Calculated properties

crystal	case	functional	remark	result
SiF4 on amorphous HfO2 with 6.7 OH/nm²	coverage 0.84 per nm², intact	ωB97M-V//r²SCAN+rVV10	not checked against measurements; one small patch, and a learned potential made the glass	electronic adsorption energy ΔE_ads, exothermic negative -1.62 eV
ZrCl4 adsorbed on 4H-SiC(0001) with monolayer H termination of the top Si atoms	coverage 1.02 per nm², intact	rev-vdW-DF2//r²SCAN+rVV10	not checked against measurements	electronic adsorption energy ΔE_ads, exothermic negative -0.31 eV
SiCl4/Ge(100)-(2×1)-Cl (one Cl bonded to each dimer atom)	coverage 0.78 per nm², intact	ωB97M-V//r²SCAN+rVV10	not checked against measurements	electronic adsorption energy ΔE_ads, exothermic negative -0.31 eV
acetic acid adsorbed on amorphous Si3N4 with 4.3 NH2 and 4.3 NH per nm²	coverage 0.86 per nm², intact	rev-vdW-DF2//r²SCAN+rVV10	not checked against measurements; one small patch, and a learned potential made the glass; the surface is metastable, as it has a lower form	electronic adsorption energy ΔE_ads, exothermic negative -0.94 eV
Ta(NMe2)5 adsorbed on dried amorphous SiO2, with strained, exposed Si and 1.4 free OH per nm²	coverage 0.69 per nm², intact	ωB97M-V//r²SCAN+rVV10	the same calculation in r2SCAN+rVV10 missed its lab check; one small patch, and a learned potential made the glass; the surface is metastable, as it has a lower form; at best metastable, as a reacted form is lower in r2SCAN+rVV10	electronic adsorption energy ΔE_ads, exothermic negative -1.95 eV
RuO4 adsorbed on CsCl-type RuSi(110) with Ru/Si termination	-	rev-vdW-DF2	this method missed its lab check	adsorbate binding energy (negative = attractive) -4.74 eV; E_f [reference phases: Ru(s), H2O(g), H2(g)] 1.66 eV
NH3 adsorbed on the Ru(10-11) surface	-	rev-vdW-DF2	this method missed its lab check	adsorbate binding energy (negative = attractive) -1.22 eV
SiMe2(NMe2)2 adsorbed on bare monoclinic ZrO2(-111)	coverage 0.75 per nm², intact	ωB97M-V//r²SCAN+rVV10	not checked against measurements	electronic adsorption energy ΔE_ads, exothermic negative -2.05 eV
HF on Si-terminated hexagonal MoSi2(10-11)	-	optB88-vdW//rev-vdW-DF2	the same calculation in rev-vdW-DF2 missed its lab check	adsorbate binding energy (negative = attractive) -0.26 eV
N2O adsorbed on the clean W(110) surface	coverage 0.88 per nm², intact	rev-vdW-DF2	the same calculation in r2SCAN+rVV10 missed its lab check; at best metastable, as a reacted form is lower in r2SCAN+rVV10	electronic adsorption energy ΔE_ads, exothermic negative -2.73 eV
MoCp(CO)2(NO) adsorbed on Mo(110) precovered with 9.1 NH per nm²	1.75 nm² cell	rev-vdW-DF2	this method missed its lab check on clean surfaces	adsorbate binding energy (negative = attractive) -5.18 eV
Co(CO)3(NO) adsorbed on hydroxylated α-Al2O3(0001), with 15.3 bridging OH per nm²	coverage 0.73 per nm², intact	RPBE-D3//r²SCAN+rVV10	not checked against measurements	electronic adsorption energy ΔE_ads, exothermic negative -0.52 eV
SF6 on H-terminated Si(110), all top-layer Si dangling bonds capped by H	coverage 0.80 per nm², intact	RPBE-D3//r²SCAN+rVV10	not checked against measurements	electronic adsorption energy ΔE_ads, exothermic negative -0.14 eV
HCOOH adsorbed on bare Cu2O(111)	coverage 0.81 per nm², intact	HSE06-D3//r²SCAN+rVV10	partly dissociated, with a bond stretched by over 18%	electronic adsorption energy ΔE_ads, exothermic negative -1.65 eV
AlMeCl2 adsorbed on bare TiN(100)	coverage 0.86 per nm², intact	r²SCAN+rVV10	this method missed its lab check; counts from the monomer, though the vapour can be largely dimers	electronic adsorption energy ΔE_ads, exothermic negative -2.72 eV
HfCl4 adsorbed on a freestanding MoS2 monolayer with one S vacancy per 16 top-layer S sites	coverage 0.72 per nm², intact	RPA+rSE@PBEsol//r²SCAN+rVV10	not checked against measurements	electronic adsorption energy ΔE_ads, exothermic negative -0.53 eV
O3 adsorbed on the Rh(111) surface precovered with 3.0 × 10^14 CH2CHCH2/cm²	1.01 nm² cell	r²SCAN+rVV10//rev-vdW-DF2	the same calculation in rev-vdW-DF2 missed its lab check on clean surfaces; the energy of spin polarization is rev-vdW-DF2's; includes a transfer of charge that depends on the cell, and is probably overstated; an adsorbed state may be short-lived; only a state on top of the layer, and a chemisorbed one may have been missed; it may split as it lands; the slab's lower magnetic state isn't used	adsorbate binding energy (negative = attractive) -0.91 eV
CF2 on freestanding 1L-WSe2	coverage 0.66 per nm², intact	ωB97M-V//r²SCAN+rVV10	not checked against measurements	electronic adsorption energy ΔE_ads, exothermic negative -0.16 eV
HfCl4-adsorbed hydroxylated anatase TiO2 (001) surface, 4.7 terminal OH groups/nm²	coverage 0.78 per nm², intact	RPA@PBEsol//r²SCAN+rVV10	not checked against measurements; the real surface's reconstruction is left out	electronic adsorption energy ΔE_ads, exothermic negative -1.52 eV
CH2CHCCH adsorbed on the Ir(211) surface	-	rev-vdW-DF2	this method missed its lab check	adsorbate binding energy (negative = attractive) -4.26 eV; energy of formation from CH4(g) and H2(g) 2.65 eV
hexafluoroacetylacetone (enol) adsorbed on bare RuAl(110)	coverage 1.00 per nm², intact	vdW-DF2	the same calculation in r2SCAN+rVV10 missed its lab check	electronic adsorption energy ΔE_ads, exothermic negative -1.16 eV
CH2CO adsorbed on the Cu(111) surface	-	rev-vdW-DF2	this method missed its lab check	adsorbate binding energy (negative = attractive) -0.39 eV; formation energy taking CH4(g), H2O(g) and H2(g) as reference states 3.47 eV
PH3 adsorbed on bare Si0.5Ge0.5(100), with buckled dimers (p(2×2))	coverage 0.82 per nm², intact	RPBE-D3//r²SCAN+rVV10	the same calculation in r2SCAN+rVV10 missed its lab check; one random arrangement of the alloy	electronic adsorption energy ΔE_ads, exothermic negative -1.00 eV
SiCl3OCH(CH3)2 adsorbed on Si-terminated C49-TiSi2(021) (axes a < c < b)	-	rev-vdW-DF2	this method missed its lab check	adsorbate binding energy (negative = attractive) -0.55 eV; formation energy relative to CH4(g), H2O(g), SiH4(g), HCl(g) and H2(g) -1.82 eV
HI adsorbate on TaSi2(10-12), Si-terminated	-	rev-vdW-DF2	this method missed its lab check	adsorbate binding energy (negative = attractive) -0.33 eV
HfF4 on clean monoclinic WO3(001)	coverage 0.92 per nm², intact	HSE06-D3//r²SCAN+rVV10	not checked against measurements; partly dissociated, with a bond stretched by over 18%	electronic adsorption energy ΔE_ads, exothermic negative -1.10 eV
TiCl4 on hydroxyl-covered rutile SnO2 (110) with μ1-OH and bridging OH densities of 4.7 and 4.7 nm⁻², respectively	coverage 0.78 per nm², intact	RPA@PBEsol//r²SCAN+rVV10	not checked against measurements; depends on the slab's thickness	electronic adsorption energy ΔE_ads, exothermic negative -0.82 eV
Co(CO)3(NO) adsorbed on bare Co(0001)	coverage 1.19 per nm², intact	rev-vdW-DF2	the same calculation in r2SCAN+rVV10 missed its lab check	electronic adsorption energy ΔE_ads, exothermic negative -2.58 eV
CH3 adsorbed on Al-terminated θ-CuAl2(001) precovered with 2.2 acac per nm²	1.83 nm² cell, acac: acetylacetonate	RPBE//rev-vdW-DF2	the same calculation in rev-vdW-DF2 missed its lab check on clean surfaces; the surface itself rearranges; the layer rearranges into a higher form than its reference, and a lower one may exist; the layer has a lower arrangement that the search missed	adsorbate binding energy (negative = attractive) -1.29 eV
aniline adsorbed on bare amorphous InGaZnO4	coverage 0.86 per nm², intact	ωB97M-V//r²SCAN+rVV10	not checked against measurements; one small patch, and a learned potential made the glass	electronic adsorption energy ΔE_ads, exothermic negative -2.09 eV